Within GGA-PBE, half-Heusler HfIrSb is found to have a density of 12.84 g/cm³, an energy above competing phases of -214 meV/atom and a cohesive energy of 6.37 eV/atom.

Within HSE06+D3, CsCl-type TlI (Pm-3m) is found to have a calculated band gap of 2.0 eV. Experiment gives TlI (Cmcm) a band gap of 2.8 eV.

Cu$_{2}$GaSe$_{2}$I (Cmc2$_{1}$) was studied in r2SCAN+rVV10, where its calculated least direct gap equals 0.30 eV.

Within r²SCAN, Rb$_{3}$Pt$_{4}$In$_{3}$ (Cmmm) is found to have a density of 8.08 g/cm³, an energy above competing phases of 58 meV/atom, a cohesive energy of 3.57 eV/atom and a states at Fermi level of 0.28 per eV per atom.

bismuth telluroiodide (P3m1) was studied in vdW-DF-cx, where its volume equals 37 Å³/atom.

Hg$_{2}$FeWO$_{6}$ (P$\bar{1}$) was studied in r2SCAN+U, where its density equals 6.20 g/cm³ and its energy above competing phases equals 72 meV/atom.

Ba$_{3}$P$_{2}$Se$_{8}$ (C2/c) was studied in r2SCAN+rVV10, where its calculated band gap equals 1.6 eV.

Within r²SCAN, Cu5ScS4 (P-42m) is found to have a formation energy of -0.6 eV/atom.

Within r²SCAN, EuTiTaO6 (P312) (remark: the magnetic order is undecided) is found to have a largest atomic moment of 5.97 μB, a magnetisation of 0.61 T and a lead of parallel spins over the best other order of 0.0 meV per magnetic atom.

Sc$_{2}$FeRh$_{5}$B$_{2}$ (P4/mbm) was studied in GGA-PBE, where its magnetic moment equals 0.4 μB/atom. In experiments on Sc2FeRh5B2 (P4/mbm), the saturation moment per atom is 0.33 μB (ordered Ti3Co5B2 type, maximum measured value).

Tl$_{4}$InBr$_{5}$ (R$\bar{3}$m) was studied in r2SCAN+rVV10, where its magnetic moment equals 0.0 μB/atom.

Within r²SCAN, LiSc(SO$_{4}$)$_{2}$ (P4$_{2}$/m) is found to have a volume of 14 Å³/atom.